Simulation summary

Within DFT (r2SCAN), the (001) surface of Nb$_2$O$_3$ (niobium oxide) [P4/mmm] is found to have a surface energy per unit area of 0.46 J m⁻².
Within r2SCAN+rVV10, CsTi$_{28}$B$_{32}$O$_8$N$_8$ [P$\bar{6}$m2] is found to have a mean atomic volume of 10.1 A^3/atom.